Q: What does r²SCAN+rVV10 give for Co6 cluster adsorbed on the clean (-111) surface of monoclinic ZrO2 (most stable three-dimensional or standing geometry)?
A: The shortest Co-Co distance within the cluster is 2.23 Å, the shortest distance to a surface O atom is 1.91 Å, the net Bader charge on the cluster is 0.69 e, the net Hirshfeld spin moment on the cluster is 12.0 μB and the adhesion energy against the free cluster frozen in this shape (positive if bound) is 7.48 eV.

Q: What does r²SCAN+rVV10 give for Co2 cluster adsorbed on the clean (001) surface of monoclinic WO3 (most stable three-dimensional or standing geometry) (remark: an atom lies within the surface)?
A: The shortest Co-Co distance within the cluster is 2.41 Å, the shortest distance to a surface O atom is 1.85 Å, the net Bader charge on the cluster is 1.95 e, the net Hirshfeld spin moment on the cluster is 3.0 μB and the adhesion energy against the free cluster frozen in this shape (positive if bound) is 5.49 eV.

Q: What does r²SCAN+rVV10 give for an adsorbed cobalt cluster of 2 atoms on clean α-MoO3(010) (most stable three-dimensional or standing geometry) (remark: may include a change of the surface itself; an atom lies within the surface)?
A: The shortest Co-Co distance within the cluster is 2.89 Å, the shortest distance to a surface O atom is 1.83 Å, the net Bader charge on the cluster is 2.11 e, the net Hirshfeld spin moment on the cluster is 2.9 μB and the adhesion energy against the free cluster frozen in this shape (positive if bound) is 6.69 eV.